First-principles data

[r2SCAN+rVV10 on rev-vdW-DF2 geometries] bare Co(0001), ordered monolayer of the thiol C11H24S (R-SH → RS* + ½ H2, R = undecyl), 4.76 molecules per nm², 1 per cell (remark: not checked against measurements; uncertain by about 0.2 μB): change in slab spin moment due to the molecular overlayer (ferromagnetic state) = 0.0 μB per molecule